DFT results

Compound & Space group & System & experiment & Method & Remark & Mean electron mass [m_e] \\
\hline
β-tridymite SiO2 & P63/mmc & +1.6% biaxial strain in the (10-10) plane, other dimensions held & SiO2 (amorphous): electron mass = 0.5 m_e (film, tunnelling effective mass, thermally grown thin oxide, Fowler-Nordheim tunnelling) & PBE & - & 0.55 \\
CdHgS2 & Pmn21 & - & - & PBEsol & doubtful: the gap is so narrow that the bands may be inverted & 0.04 \\
InAlS3 & Cm & -3% uniaxial strain along [010], other dimensions held & - & revPBE+D3(BJ) & - & 0.33 \\
scheelite-type AgTcO4 & I41/a & at 3 GPa & - & r2SCAN & - & 1.08 \\
ScAlN2 & C2/m & - & - & vdW-DF-cx & - & 0.34 \\
AlBP2 & P3m1, trigonal & ε_biax = +1% in the (0001) plane & - & PBE & - & 0.42 \\
Al2SeS & P-6m2 & +3% biaxial strain in the (0001) plane & - & LDA & - & 0.63 \\
InAl2B3N6 & Amm2, orthorhombic & - & - & PBE+D3(BJ) & - & 0.46 \\
WMoS2Se2 & Pm & - & - & r2SCAN & doubtful & 0.56 \\
K3AgCr2O8 & P-3m1, trigonal & keeping the K3NaCr2O8 lattice & - & PBEsol & - & 2.52 \\
Cd2Zn3Se2Te3 & Cm, monoclinic & - & - & PBE & - & 0.06 \\
KNaNb2O6 & R3m & +2.4% shear strain between [0001] and [1-100] & - & PBE & - & 0.70 \\
YLuAl2O6 & P-3m1, trigonal & - & - & mBJ & - & 0.46 \\
SrAl2SnO6 & R32, rhombohedral & - & - & PBEsol & - & 0.25 \\
WMoS4 & P-6m2, hexagonal & - & - & r2SCAN & - & 0.55 \\
Ga3AlAs4 & Pm & +4.5% shear strain between [001] and [100] & - & PBE & - & 0.04 \\